Formula & Space group & Theory & Remark & Enthalpy of formation [eV/atom] \\
\hline
Cd$_{3}$SnHgSe$_{5}$ & R3m & DFT (PBEsol) & - & -0.40 \\
CuCd$_{2}$GaS$_{4}$ & I$\bar{4}$2m & DFT (r2SCAN) & - & -0.73 \\
Y$_{2}$PtZn & P4/mmm & hybrid DFT (HSE06) & - & -0.89 \\
Cs$_{3}$FeO$_{4}$ & I4/mmm & DFT (PBEsol) & - & -1.26 \\
CoPt$_{3}$ & I4/mmm & PET-OMat-S (machine-learned potential) & - & -0.05 \\
Hf2ReS3Se3 & Cm & r2SCAN+D3(BJ) & - & -1.15 \\
MgZn3S3Te & P3m1 & DFT-LDA & doubtful: it includes the strain energy of another functional's geometry & -0.83 \\
In$_{5}$Al$_{2}$Sb$_{7}$ & I$\bar{4}$m2 & PET-OMat-S (machine-learned potential) & - & -0.11 \\
Ir$_{5}$Sn$_{2}$ & P4/mmm & optB86b-vdW & - & 0.21 \\
La$_{2}$CoIr$_{3}$B$_{4}$C$_{2}$ & P4$_{2}$/mcm & DFT (r2SCAN) & - & -0.59 \\
Ge2PbSe2Te2 & C2/m & DFT-LDA & doubtful: it includes the strain energy of another functional's geometry & 0.00 \\
Ga4PAsBiSb & Pm & DFT (PBEsol) & - & -0.12 \\
TiMnRh2 & Pmmm & MS0 & doubtful: it includes the strain energy of another functional's geometry & -0.73 \\
TiAu$_{5}$As & P4/mmm & optPBE-vdW & doubtful: it includes the strain energy of another functional's geometry & -0.03 \\
IrAgCu$_{2}$Al$_{4}$ & P3m1 & SCAN & doubtful: it includes the strain energy of another functional's geometry & -0.49 \\
LiGeP & R3m & RPA@r2SCAN & - & -0.35 \\
hafnium indium carbide MAX phase & - & hybrid DFT (HSE06) & doubtful: it includes the strain energy of another functional's geometry & -0.86 \\
Ag5Co2S4Br & Imm2 & DFT (r2SCAN) & doubtful: it includes the strain energy of another functional's geometry & -0.20 \\
FrCsMnF$_{5}$ & Pmmm & DFT (r2SCAN) & - & -3.02 \\
Hf2MnIn & P4/mmm & PET-OMat-S (machine-learned potential) & - & -0.19 \\
SrZnBiH & P3m1 & RPA@r2SCAN & doubtful: it includes the strain energy of another functional's geometry & -0.61 \\
MgHgO$_{2}$ & Pmmn & revTPSS & doubtful: it includes the strain energy of another functional's geometry & -1.41 \\
B8AsP3Sb4 & C2 & DFT (PBEsol) & - & 0.07 \\
In$_{3}$BP$_{4}$ & R3m & DFT-LDA & doubtful: it includes the strain energy of another functional's geometry & 0.06 \\